DFT results

Calculations on Ca3HfGeO7 (I4mm) with vdW-DF-cx yield a calculated Eg (direct) of 3.436 eV.